| Compound | Case | Method | q_Hirshfeld (first reactant fragment) [e] | Spin density summed over the first reactant's atoms |
|---|---|---|---|---|
| product complex of the gas-phase silylation MnCp2 + SiH4 → Mn(SiH3)Cp + CpH | sextet | ωB97X-D3(BJ) | 0.22 | 4.94 |